With r2SCAN+rVV10 shifted to the HSE06 gap, we obtain for K3Sr2PaS6 (C2/m) a direct absorption onset at α = 1 μm⁻¹ of 3.74 eV, a calculated absorption threshold measured from the band-gap energy of 0.29 eV, a direct absorption onset at α = 10 μm⁻¹ of 3.80 eV, an α at 589 nm (direct transitions only) of 0.00 per μm and a theoretical maximum power conversion efficiency of a 0.5 μm thick solar cell from direct absorption of 0.8 %. With r2SCAN+rVV10 shifted to the HSE06 gap, we obtain for C4H16In2N2Sb2Se7 (C2/c) a direct absorption onset at α = 1 μm⁻¹ of 3.18 eV, a calculated absorption threshold measured from the band-gap energy of 0.19 eV, a direct absorption onset at α = 10 μm⁻¹ of 3.46 eV, an α at 589 nm (direct transitions only) of 0.00 per μm and a theoretical maximum power conversion efficiency of a 0.5 μm thick solar cell from direct absorption of 3.0 %. Calculations on KNaMnBr4 (P21/m) with r2SCAN+U+rVV10 shifted to the HSE06 gap yield a direct absorption onset at α = 1 μm⁻¹ of 4.80 eV, a calculated absorption threshold measured from the band-gap energy of 0.16 eV, a direct absorption onset at α = 10 μm⁻¹ of 5.68 eV, an α at 589 nm (direct transitions only) of 0.00 per μm and a theoretical maximum power conversion efficiency of a 0.5 μm thick solar cell from direct absorption of 0.0 %. With r2SCAN shifted to the HSE06 gap, we obtain for AgSb(PO4)2 (P-3) a direct absorption onset at α = 1 μm⁻¹ of 4.81 eV, a calculated absorption threshold measured from the band-gap energy of 0.66 eV, a direct absorption onset at α = 10 μm⁻¹ of 5.21 eV, an α at 589 nm (direct transitions only) of 0.00 per μm and a theoretical maximum power conversion efficiency of a 0.5 μm thick solar cell from direct absorption of 0.0 %. Calculations on C10H11ClN3O4P (P-1) with r2SCAN+rVV10 shifted to the HSE06 gap yield a direct absorption onset at α = 1 μm⁻¹ of 3.71 eV, a calculated absorption threshold measured from the band-gap energy of 0.17 eV, a direct absorption onset at α = 10 μm⁻¹ of 3.73 eV, an α at 589 nm (direct transitions only) of 0.00 per μm and a theoretical maximum power conversion efficiency of a 0.5 μm thick solar cell from direct absorption of 0.5 %. With r2SCAN shifted to the HSE06 gap, we obtain for Sr2AuO2F (R-3m) a direct absorption onset at α = 1 μm⁻¹ of 4.14 eV, a calculated absorption threshold measured from the band-gap energy of 0.25 eV, a direct absorption onset at α = 10 μm⁻¹ of 4.61 eV, an α at 589 nm (direct transitions only) of 0.00 per μm and a theoretical maximum power conversion efficiency of a 0.5 μm thick solar cell from direct absorption of 0.0 %. Calculations on K4SnBr6 (R-3c) with r2SCAN+rVV10 shifted to the HSE06 gap yield a direct absorption onset at α = 1 μm⁻¹ of 4.11 eV, a calculated absorption threshold measured from the band-gap energy of 0.03 eV, a direct absorption onset at α = 10 μm⁻¹ of 4.16 eV, an α at 589 nm (direct transitions only) of 0.00 per μm and a theoretical maximum power conversion efficiency of a 0.5 μm thick solar cell from direct absorption of 0.0 %. Calculations on Na2PbNiF6 (C2/m) with r2SCAN+U shifted to the HSE06 gap yield a direct absorption onset at α = 1 μm⁻¹ of 5.65 eV, a calculated absorption threshold measured from the band-gap energy of 0.13 eV, a direct absorption onset at α = 10 μm⁻¹ of 5.84 eV, an α at 589 nm (direct transitions only) of 0.00 per μm and a theoretical maximum power conversion efficiency of a 0.5 μm thick solar cell from direct absorption of 0.0 %. Calculations on zinc tetraborate (Cmcm) with r2SCAN shifted to the HSE06 gap yield a direct absorption onset at α = 1 μm⁻¹ of 8.43 eV, a calculated absorption threshold measured from the band-gap energy of 0.69 eV, a direct absorption onset at α = 10 μm⁻¹ of 8.91 eV, an α at 589 nm (direct transitions only) of 0.00 per μm and a theoretical maximum power conversion efficiency of a 0.5 μm thick solar cell from direct absorption of 0.0 %. With r2SCAN+rVV10 shifted to the HSE06 gap, we obtain for C12H8BrClN2O4 (P-1) a direct absorption onset at α = 1 μm⁻¹ of 3.36 eV, a calculated absorption threshold measured from the band-gap energy of 0.11 eV, a direct absorption onset at α = 10 μm⁻¹ of 3.70 eV, an α at 589 nm (direct transitions only) of 0.00 per μm and a theoretical maximum power conversion efficiency of a 0.5 μm thick solar cell from direct absorption of 1.8 %. With r2SCAN shifted to the HSE06 gap, we obtain for RbH2PO3 (P21/c) a direct absorption onset at α = 1 μm⁻¹ of 8.17 eV, a calculated absorption threshold measured from the band-gap energy of 0.06 eV, a direct absorption onset at α = 10 μm⁻¹ of 8.32 eV, an α at 589 nm (direct transitions only) of 0.00 per μm and a theoretical maximum power conversion efficiency of a 0.5 μm thick solar cell from direct absorption of 0.0 %. With r2SCAN+rVV10 shifted to the HSE06 gap, we obtain for Pb2Ti3O8 (C2/m) a direct absorption onset at α = 1 μm⁻¹ of 3.58 eV, a calculated absorption threshold measured from the band-gap energy of 0.77 eV, a direct absorption onset at α = 10 μm⁻¹ of 3.90 eV, an α at 589 nm (direct transitions only) of 0.00 per μm and a theoretical maximum power conversion efficiency of a 0.5 μm thick solar cell from direct absorption of 1.4 %. Calculations on Li2Mg3MnO6 (C2/m) with r2SCAN+U shifted to the HSE06 gap yield a direct absorption onset at α = 1 μm⁻¹ of 3.95 eV, a calculated absorption threshold measured from the band-gap energy of 0.67 eV, a direct absorption onset at α = 10 μm⁻¹ of 4.10 eV, an α at 589 nm (direct transitions only) of 0.00 per μm and a theoretical maximum power conversion efficiency of a 0.5 μm thick solar cell from direct absorption of 0.1 %. With r2SCAN+U shifted to the HSE06 gap, we obtain for Mg6NiFeO8 (Pmmm) a direct absorption onset at α = 1 μm⁻¹ of 4.51 eV, a calculated absorption threshold measured from the band-gap energy of 1.27 eV, a direct absorption onset at α = 10 μm⁻¹ of 4.65 eV, an α at 589 nm (direct transitions only) of 0.00 per μm and a theoretical maximum power conversion efficiency of a 0.5 μm thick solar cell from direct absorption of 0.2 %. Calculations on CsNaPuCl6 (P-31c) with r2SCAN+rVV10 shifted to the HSE06 gap yield a direct absorption onset at α = 1 μm⁻¹ of 3.06 eV, a calculated absorption threshold measured from the band-gap energy of 0.08 eV, a direct absorption onset at α = 10 μm⁻¹ of 4.17 eV, an α at 589 nm (direct transitions only) of 0.00 per μm and a theoretical maximum power conversion efficiency of a 0.5 μm thick solar cell from direct absorption of 1.6 %. With r2SCAN+rVV10 shifted to the HSE06 gap, we obtain for hydromagnesite (Mg5(CO3)4(OH)2·4H2O) a direct absorption onset at α = 1 μm⁻¹ of 7.50 eV, a calculated absorption threshold measured from the band-gap energy of 0.96 eV, a direct absorption onset at α = 10 μm⁻¹ of 8.32 eV, an α at 589 nm (direct transitions only) of 0.00 per μm and a theoretical maximum power conversion efficiency of a 0.5 μm thick solar cell from direct absorption of 0.0 %. With r2SCAN+rVV10 shifted to the HSE06 gap, we obtain for KLi2LaCl6 (R3) a direct absorption onset at α = 1 μm⁻¹ of 6.41 eV, a calculated absorption threshold measured from the band-gap energy of 0.05 eV, a direct absorption onset at α = 10 μm⁻¹ of 6.49 eV, an α at 589 nm (direct transitions only) of 0.00 per μm and a theoretical maximum power conversion efficiency of a 0.5 μm thick solar cell from direct absorption of 0.0 %. Calculations on RbSn3Cl7 (C2/m) with r2SCAN+rVV10 shifted to the HSE06 gap yield a direct absorption onset at α = 1 μm⁻¹ of 3.41 eV, a calculated absorption threshold measured from the band-gap energy of 0.29 eV, a direct absorption onset at α = 10 μm⁻¹ of 3.54 eV, an α at 589 nm (direct transitions only) of 0.00 per μm and a theoretical maximum power conversion efficiency of a 0.5 μm thick solar cell from direct absorption of 1.5 %. With r2SCAN shifted to the HSE06 gap, we obtain for magnesium tungstate (P2/c) a direct absorption onset at α = 1 μm⁻¹ of 4.72 eV, a calculated absorption threshold measured from the band-gap energy of 0.31 eV, a direct absorption onset at α = 10 μm⁻¹ of 4.77 eV, an α at 589 nm (direct transitions only) of 0.00 per μm and a theoretical maximum power conversion efficiency of a 0.5 μm thick solar cell from direct absorption of 0.0 %. With r2SCAN+rVV10 shifted to the HSE06 gap, we obtain for C2H8Cl5Hg2N (P21/c) a direct absorption onset at α = 1 μm⁻¹ of 4.12 eV, a calculated absorption threshold measured from the band-gap energy of 0.34 eV, a direct absorption onset at α = 10 μm⁻¹ of 4.81 eV, an α at 589 nm (direct transitions only) of 0.00 per μm and a theoretical maximum power conversion efficiency of a 0.5 μm thick solar cell from direct absorption of 0.0 %. Calculations on Cs3TlFe2Cl8 (C2) with r2SCAN+U+rVV10 shifted to the HSE06 gap yield a direct absorption onset at α = 1 μm⁻¹ of 3.84 eV, a calculated absorption threshold measured from the band-gap energy of 0.04 eV, a direct absorption onset at α = 10 μm⁻¹ of 4.69 eV, an α at 589 nm (direct transitions only) of 0.00 per μm and a theoretical maximum power conversion efficiency of a 0.5 μm thick solar cell from direct absorption of 0.1 %. With r2SCAN+rVV10 shifted to the HSE06 gap, we obtain for SrZnCl4 (I41/a) a direct absorption onset at α = 1 μm⁻¹ of 6.09 eV, a calculated absorption threshold measured from the band-gap energy of 0.03 eV, a direct absorption onset at α = 10 μm⁻¹ of 6.58 eV, an α at 589 nm (direct transitions only) of 0.00 per μm and a theoretical maximum power conversion efficiency of a 0.5 μm thick solar cell from direct absorption of 0.0 %. With r2SCAN+U shifted to the HSE06 gap, we obtain for K2FeMo2O8·2H2O (P-1) a direct absorption onset at α = 1 μm⁻¹ of 3.06 eV, a calculated absorption threshold measured from the band-gap energy of 0.04 eV, a direct absorption onset at α = 10 μm⁻¹ of 4.54 eV, an α at 589 nm (direct transitions only) of 0.00 per μm and a theoretical maximum power conversion efficiency of a 0.5 μm thick solar cell from direct absorption of 2.7 %. With r2SCAN shifted to the HSE06 gap, we obtain for Na2TmReN4 (Pmn21) (remark: 4f levels left out) a direct absorption onset at α = 1 μm⁻¹ of 3.74 eV, a calculated absorption threshold measured from the band-gap energy of 0.05 eV, a direct absorption onset at α = 10 μm⁻¹ of 3.90 eV, an α at 589 nm (direct transitions only) of 0.00 per μm and a theoretical maximum power conversion efficiency of a 0.5 μm thick solar cell from direct absorption of 0.4 %.